DFT results

r2SCAN gives AlCo4Ru (C2/m) an atomic volume of 11.4 Å³/atom. r2SCAN gives a (101)-oriented surface of CaNb3O6 (Immm) (remark: on (101), next to Nb) a dissociation barrier of adsorbed H2 (r2SCAN) of 0.57 eV, a dissociative adsorption barrier of gas-phase H2 (r2SCAN) of 0.489 eV, an energy of dissociatively adsorbed H2 with adjacent fragments, using the r²SCAN functional of -0.44 eV and a transition-state (TS) energy for H2 splitting at the r2SCAN level of 0.49 eV.